With PBEsol on r2SCAN geometries, we obtain for the model's only Mo atom bonded to nine Mo and one O in the electrode in a stack of Mo(110)/monoclinic HfO2(010)/Mo(110) with an excess of 5.6 O atoms nm⁻² (remark: atoms' shifts narrowly missed their lab check; one small model of the interface) an initial-state Mo 3d binding-energy shift (relative to the mean line inside the electrode) of 0.06 eV.